With HSE06, we obtain for the Pt_Si defect in c-Si (charge -1, spin 1/2, about C1 symmetry, nucleus: Pt with 4 Si at 2.31 to 2.34 Å, part of the defect and with the most spin) (remark: transition-metal guests' couplings missed their lab check; not the lowest state that a search found; the ground state is unsure; the orbital term is left out, and may be large) an anisotropic ¹⁹⁵Pt hyperfine coupling constant b (A∥ = a + 2b) of 275 MHz.
Calculations on the elementary step RuCl₂* → RuCl* + Cl* on the Ru/Si-terminated (110) surface of RuSi in the CsCl structure type with rev-vdW-DF2 yield a Ru-Cl separation at the saddle point for the dissociating bond of 3.66 Å, a transition-state imaginary-mode wavenumber with immobile slab atoms, sign dropped of 37 1/cm, a q_ads(TS), net Bader charge of -1.43 e and a ZPE(TS) − ZPE(reactant state) of -0.02 eV.
Calculations on Oᵢ–C_Al in corundum (Al₂O₃) (charge -3, C1 symmetry, local vibrational mode: the 3rd highest of 3) with r²SCAN (remark: its lab check passed, but had no case like this) yield a harmonic isotopic shift Δν relative to ¹²C on ¹³C labeling of the defect's C atom of -6.0 1/cm, a ν_harm(¹⁸O) − ν_harm(¹⁶O) for isotopic substitution of the defect O of -18.9 1/cm and a harmonic isotopic shift on replacing ¹⁶O with ¹⁸O at a site 1.27 Å from the defect's C of -23.0 1/cm.
Calculations on the gas-phase dissociative ionization e⁻ + P(OEt) → P + OEt⁺ (rearranged) + 2 e⁻ with CCSD(T)//ωB97X-D3(BJ) (remark: not checked against measurements) yield a thermochemical threshold at 0 K of 9.52 eV.
Calculations on polar orthorhombic (Pca21) HfO2 with Y on 6.25% of the cation sites and compensating vacancies on 1.56% of the O sites ((001) film at -2% biaxial strain, one quasi-random Hf30Y2O63 cell) with LDA (remark: not checked against measurements) yield a tr(ε^S)/3 (static, relative) of 20.1, a clamped out-of-plane dielectric constant of the film (static) of 21.5, an orientationally averaged ε_∞ of 5.10, a low-frequency dielectric constant along [100], the long axis, at constant strain of 17.7, a static relative permittivity ε_r along the b axis at constant strain of 21.2 and a static relative permittivity ε_r along the polar c-axis at constant strain of 21.5.
Calculations on the gas-phase dissociative ionization e⁻ + Mo(Me-amd)2 → Mo(Me-amd) + Me-amd⁺ (rearranged) + 2 e⁻ (Me-amd: N,N'-dimethylacetamidinato) with r2SCAN-D4//ωB97X-D3(BJ) (remark: not checked against measurements) yield a thermochemical threshold at 0 K of 12.79 eV.
With r²SCAN, we obtain for Rh_Ru at the unstable stacking fault along the 1/3[1-100] slip path on (0001) in Ru (P6₃/mmc) (remark: not checked against measurements; the reference site may not be converged) a ΔE_seg (site adjacent to the fault plane, nearest position, negative = segregation favored) of -0.182 eV and a Δγ per 1% of sites (dilute random solution estimate) of -7.4 mJ/m².
With scalar-relativistic r2SCAN, we obtain for an isolated pair of neutral Ar and Ni atoms (lowest electronic state found, positive if the Ni end is positive) a dipole moment μ at an interatomic distance of 1.1 Å of 2.17 D, a dipole moment μ at an interatomic distance of 1.2 Å of 2.06 D, a dipole moment μ at an interatomic distance of 1.3 Å of 1.76 D, a dipole moment μ at an interatomic distance of 1.4 Å of 1.38 D, a dipole moment μ at an interatomic distance of 1.5 Å of 0.96 D and a dipole moment μ at an interatomic distance of 1.6 Å of 0.54 D.
Experimentally, CuPt (R-3m) has a = 2.7, c = 12.9 Å (L1_1 (rhombohedral, ordered)). With RPBE, we obtain for L1₁-ordered CuPt a lattice parameter a of 2.7568 Å and a unit-cell edge length c of 13.0728 Å.
With ωB97X-D3(BJ), we obtain for gaseous NbH4 (name: niobium tetrahydride) a Nb partial atomic charge (Hirshfeld) of 0.67 e, a q_Hirshfeld per H atom of -0.17 e, a Hirshfeld spin on Nb of 0.95 and a Hirshfeld spin population on each H atom of 0.01.
With r²SCAN, we obtain for oxygen interstitial defect in amorphous In-Ga-Zn oxide of metal composition In:Ga:Zn = 2:1:3 (at a site where it rests at charge 0 as a peroxide ion, with O bonded to Zn at 1.99 Å, Zn at 2.01 Å, Zn at 2.41 Å, and O bonded to Zn at 2.05 Å, Zn at 2.18 Å, In at 2.27 Å) (remark: a learned potential made the glass; not checked against measurements, and a related check on crystals missed; a single hole may be bound too weakly; one site in one model; includes a lasting rearrangement of the glass) an effective electron–electron correlation energy U of -0.07 eV.
Calculations on monoclinic (P21/c) Hf0.5Zr0.5O2 with Al on 6.25% of the cation sites, compensating vacancies on 1.56% of the O sites and uncompensated vacancies on 3.12% of the O sites (stress-free, one quasi-random Hf15Zr15Al2O61 cell) with r²SCAN (remark: not checked against measurements) yield a pseudocubic lattice parameter, shortest axis of 5.120 Å, an intermediate pseudocubic lattice parameter of 5.161 Å and a pseudocubic long-axis length of 5.294 Å.
With optB86b-vdW, we obtain for bilayer α-In₂Se₃ with oppositely polarized layers (tetrahedral sides outward) in AbBcA BaCcB registry (biaxial strain ε = -1%, site order: bottom to top, uppercase = anion) (remark: not checked against measurements; a layer's own planes slip at some shifts, so it may keep its form only by symmetry; sensitive to the choice of valence shells) an interlayer distance between facing atomic planes of 2.949 Å.
With r²SCAN, we obtain for polar o-HfO₂ with 3.12% of the cations replaced by Ba and 1.56% of the O sites left vacant as compensation ((001) layer under equibiaxial strain of -2%, one Hf₃₁BaO₆₃ special quasi-random cell, domain-wall-free polarization reversal through the tetragonal phase) (remark: the same calculation in r2SCAN+rVV10 missed its lab check; the tetragonal structure is distorted; real films switch at far lower fields) a theoretical intrinsic coercivity from the steepest slope of the polarization-reversal path, forward of 23.7 MV/cm and a homogeneous-switching coercive field from the path's steepest slope, backward of 11.0 MV/cm.
Calculations on the capture of a free electron by vapor-phase AlCl₃(PH₃) with dissociation to AlCl₃⁻ + PH₃ with CCSD(T)//ωB97X-D3(BJ) (remark: not checked against measurements) yield a thermochemical threshold at 0 K of -0.56 eV.
Calculations on a Cl atom (in Cl3MoO; bonded to Mo) of reacted MoOCl4 (split into Cl3MoO (on Al and Ru) and Cl (on Al and Ru)) on bare RuAl(110) surface (surface coverage 1.00 nm⁻²) with r2SCAN+rVV10 (remark: other products may be lower) yield a r(Cl-Mo) of 2.30 Å and a height above the topmost non-hydrogen atom of the adsorbate-free surface of 3.8 Å.